DFT results

| compound | case | functional | remark | d_min(Hf–O) [Å] | longest Hf–O bond [Å] | Hf–N bond length to the adsorbate [Å] |
|---|---|---|---|---|---|---|
| pristine monoclinic HfO2(-111) | surface Hf atom (bonded to 6 O, and to N of the adsorbate; 1.2 Å below the adsorbate-free surface's top heavy atom) beside reacted SiMe3(NHSiMe3) (split into C3H9Si (on O) and C3H10NSi (on Hf)), at a coverage of 0.76/nm² | r²SCAN+rVV10 | other products may be lower | 2.06 | 2.36 | 2.10 |